DFT results

Crystal; Symmetry; System; Theory; Remark; Result
dissociation step *H2 → 2 *H on the (110) facet of IrAl terminated by both Al and Ir; -; -; rev-vdW-DF2; "it probably has a faster way to split; the saddle is mainly another motion than the bond's breaking"; "H-H distance in the transition state (breaking bond) 0.77 Å; magnitude of the transition state's imaginary frequency (rigid slab) 368 cm-1; net Bader charge on the adsorbate in the transition state 0.00 e; zero-point correction to the forward barrier 0.00 eV"
SiCl4 adsorbed on bare tetragonal SrTiO3(001), SrO-ended; -; coverage 0.83 per nm², intact; rev-vdW-DF2//r2SCAN+rVV10; "not checked against measurements; the real surface's reconstruction is left out; a bond of the surface opens"; adsorption energy (negative if bound) -3.06 eV
amorphous InGaZnO4 of low density (5.24 g/cm³); -; "Zn atom (bonded to 4 O; 3.32 Å from the defect) at an O vacancy holding one H (charge +1; as H on metal; the missing O was bonded to 2 Ga and 2 Zn; nearest metals Ga at 1.8 Å, Ga at 1.9 Å, Zn at 2.6 Å, Zn at 3.3 Å and Zn at 3.6 Å)"; r2SCAN; "such values missed their lab check; a learned potential made the glass; the sign means little, as η is near 1"; "quadrupole coupling C_Q of ⁶⁷Zn 38.5 MHz; field-gradient asymmetry η 0.91"
gas-phase dissociative attachment (e + InCl3(NH3) → NH3 + InCl3⁻); -; -; ωB97M-V//ωB97X-D3(BJ); not checked against measurements; thermochemical threshold energy at 0 K -1.19 eV
one added water molecule (whole or as two hydroxyls) in amorphous Ga-Zn oxide (Ga:Zn = 2:1); -; at a site beside a void where it rests at charge 0 as two hydroxyls, with O bonded to Ga at 1.87 Å, Zn at 2.06 Å, and O bonded to Ga at 1.88 Å, Zn at 2.05 Å, Fermi level at the conduction band minimum, against water vapour; DD-PBE0; "a learned potential made the glass; not checked against measurements, and a related check on crystals missed; without dispersion; one site in one model"; formation energy (charge 0) -0.77 eV
aqueous cleavage of the Si-O bond of Si(C2H5)(OH)2-OSiH3 (a cluster model of a low-k film or a silane's monolayer) by water (helped by H3PO4); -; 3 further explicit waters, etchant at 1 mol/L, associative path; ωB97M-V/C-PCM//B3LYP-D4; this method missed its lab check; "Gibbs energy of the reactant complex relative to the separated reactants (25 °C) 18.2 kJ/mol; Gibbs energy of the first transition state relative to the separated reactants (Si-O forms, 25 °C) 77.6 kJ/mol; Gibbs energy of the intermediate relative to the separated reactants (adduct, 25 °C) 75.9 kJ/mol; Gibbs energy of the second transition state relative to the separated reactants (Si-O breaks and 2 H transfers, 25 °C) 108.5 kJ/mol; Gibbs energy of the product complex relative to the separated reactants (25 °C) 54.2 kJ/mol"
boron nitride (BN); F-43m; H interstitial defect, charge +1, Cs symmetry, local vibrational mode: the highest of 2, mainly a stretch of N-H; PBEsol at r2SCAN's lattice; rough, as the stretch pulls hard on its neighbours; harmonic wavenumber 3129 cm-1
fluorine-passivated Si(100)-2×1 surface with one fluorine atom on each dimer atom; -; etch step (*Si)2(*SiF)SiF + NH3(g) → (*Si)2(*SiF)Si(NH2) + HF(g) (NH3 replacing F), 1.18 nm² cell; r2SCAN+rVV10; its k-points omit Γ, so the gap may be too wide; "highest occupied level of the slab (before the step, relative to vacuum) -6.77 eV; lowest unoccupied level of the slab (before the step, relative to vacuum) -5.34 eV; highest occupied level of the slab (after the step, with any gaseous product gone, relative to vacuum) -6.22 eV; lowest unoccupied level of the slab (after the step, with any gaseous product gone, relative to vacuum) -4.79 eV"
B-tantalum pentoxide; -; S incorporated on the O sublattice, on the 4e site with 2 Ta neighbours at a mean 1.91 Å, with the pure elements as reservoirs; r2SCAN with HSE06 band edges; not checked against measurements; "formation energy with Fermi level in mid gap 4.13 eV; most stable charge with Fermi level in mid gap 0.00 e"
gas-phase ligand-exchange reaction SnCl4 + AlH3 → SnHCl3 + AlH2Cl; -; -; r2SCAN-D4//ωB97X-D3(BJ); not checked against measurements; reaction enthalpy at 298 K -96.4 kJ/mol
elementary step CH2CHC(O)CCHC* + O* → CHCHC(O)CCHC* + OH* on Mo(110); -; -; harmonic transition-state theory on r2SCAN+rVV10//rev-vdW-DF2; the same calculation in rev-vdW-DF2 missed its lab check on barriers; "log10 of the forward rate constant in s⁻¹ (200 °C, per site at unit coverages) -0.4; log10 of the forward rate constant in s⁻¹ (300 °C, per site at unit coverages) 1.9; log10 of the forward rate constant in s⁻¹ (400 °C, per site at unit coverages) 3.6; log10 of the backward rate constant in s⁻¹ (300 °C, per site at unit coverages) 6.6"
the reaction Al(CH3CH(CH2)CH3)(Me-amd)* → Al(Me-amd)* + CH3CH(CH2)CH3* on Al/Co-terminated CoAl(110); -; Me-amd: N,N'-dimethylacetamidinate; rev-vdW-DF2; this method puts whole depositions too far uphill; reaction energy (each species adsorbed separately) -0.16 eV
a-In–Ga–Zn–O with cation ratio In:Ga:Zn = 4:1:1; -; "Zn atom (neighbours O at 1.91, 2.02, 2.16 and 2.16 Å; H at 1.73 Å; nearest metal In at 2.98 Å; 1.73 Å from the defect) at an O vacancy holding one H (charge -1; as H on metal; the missing O was bonded to 2 In, 1 Ga and 1 Zn; nearest metals Zn at 1.8 Å, In at 1.8 Å, Zn at 2.5 Å, In at 2.7 Å and In at 3.5 Å)"; LAK on r2SCAN geometries; "such values missed their lab check; a learned potential made the glass; it may ionize in a larger cell; metals trap two of the electrons, and in HSE06 such forms are almost never as stable as charge +1; the sign means little, as η is near 1"; "quadrupole coupling C_Q of ⁶⁷Zn 19.6 MHz; field-gradient asymmetry η 0.88"
bare Ru(0001) versus amorphous HfO2 with 6.7 OH per nm²; -; "initial uptake of (cyclopentadienyl)tris(dimethylamido)hafnium after the inhibitor 1,3-dimethylimidazol-2-ylidene (100 Pa; a full layer wherever it stays), precursor at 10 Pa"; transition-state theory on optB88-vdW//r2SCAN+rVV10 (no better than guessing on published processes); "r2SCAN+rVV10 missed its lab check on sticking probabilities; first steps on ideal surfaces, not a film's selectivity; one patch of a glass that a learned potential made; this approach missed its lab check on selectivity; uptake on Ru(0001) may be too low"; "log10 of the uptake rate on Ru(0001) over that on HfO2 (150 °C) -47.5; log10 of the uptake rate on Ru(0001) over that on HfO2 (350 °C) -35.8"
adlayer of tmm on Al/Ru-terminated RuAl(110); -; 1.01 nm² cell, tmm: trimethylenemethane; rev-vdW-DF2; -; "work function (3.9 per nm²) 4.17 eV; mean Bader charge per adsorbate (3.9 per nm²) -0.63 e"
a 6-atom Cu cluster on Si0.5Ge0.5(100)-(2×1), with one H on each dimer atom; -; lowest form found, unreacted with the surface; r2SCAN+rVV10; "this method missed its lab check; a larger cell may hold a lower, longer shape; rests on an intact structure that is metastable against reacting with the surface"; "energy per atom relative to the bulk metal 1.29 eV; binding energy per atom against free atoms (positive if bound) 2.85 eV; energy to split into adsorbed clusters of 4 and 2 atoms 1.07 eV; energy to split into adsorbed clusters of 3 and 3 atoms 1.26 eV"